DFT results

* massicot (lead(II) oxide), -1.6% uniaxial strain along [001]: HSE06+BSE n at 589 nm including e–h interaction 2.846; vs measured: unstrained PbO (massicot, Pbcm): refractive index = 2.61 (at 589 nm)
* rhombohedral ordered Mg0.8Hg0.2Te (space group R-3m), at 1 GPa: HSE06 electronic DOS in a window of about ±0.2 eV centered on the Fermi energy 0.113 states/eV per atom
* tetragonal ordered CsO4I0.5Br0.5 (space group I-4m2): LDA calculated band gap Eg 2.77 eV
* trigonal Pt3RhCo6 (space group P3m1): r2SCAN electronic DOS in a window of about ±0.2 eV centered on the Fermi energy 0.779 states/eV per atom, spin polarization near the Fermi level -53.40 %, max. atomic spin moment ms 2.084 μB
* tetragonal Rb3AlF6 (space group I4/m): PET-MAD-S 1.6 (machine-learned potential) formation energy per atom -3.43 eV/atom
* VPd2 (space group Immm), -2% biaxial strain in the (010) plane: r²SCAN+SOC electronic DOS in a window of about ±0.2 eV centered on the Fermi energy 0.765 states/eV per atom, average vF 4.424 10⁵ m/s
* hexagonal vanadium disilicide, +1% biaxial strain in the (11-20) plane: r2SCAN (remark: doubtful) total energy per atom referenced to zero strain 3.728 meV atom⁻¹
* cubic Ca2ScAsO6 (space group Fm-3m): MS-PBEl formation energy per atom -2.55 eV/atom
* CaMgCu2As2 (space group P-3m1), on the lattice of CaMgCu2P2: optPBE-vdW electronic DOS in a window of about ±0.2 eV centered on the Fermi energy 0.070 states/eV per atom
* tetragonal ordered Zr0.8Ti0.2In (space group P4/mmm): r2SCAN theoretical density 7.670 g/cm^3, average distance from each atom to its closest neighbor 3.078 Å, unit-cell edge length a 3.112 Å, unit-cell edge length c 22.07 Å, average In-site bond length (first coordination sphere) 3.194 Å
* cubic UAuCu4 (space group F-43m), +2.4% uniaxial strain along [001]: HSE06 (remark: not the ground state) magnetic moment per atom 0.35 μB/atom
* tetragonal Sn5Se4 (space group I4/m): r2SCAN theoretical density 5.544 g/cm^3, average distance from each atom to its closest neighbor 2.774 Å, unit-cell edge length a 11.47 Å, unit-cell edge length c 4.138 Å, average Sn-site bond length (first coordination sphere) 3.334 Å
* tetragonal carbon diselenide (CSe2) (space group P4_2/mnm), at 2 GPa: LDA calculated band gap Eg 1.15 eV
* InAl3BAs5 (space group R3m): r²SCANh calculated band gap Eg 0.34 eV
* rhombohedral YCuAl4Ge2 (space group R-3m): PBEsol formation energy per atom -0.38 eV/atom
* tetragonal magnesium orthogermanate (Mg2GeO4) (space group I-42d), -1.5% biaxial strain in the (001) plane: HSE06 calculated band gap Eg 5.19 eV; vs measured: Mg2GeO4 (spinel, Fd-3m): optical gap = 5.1 eV (film, spectroscopic ellipsometry)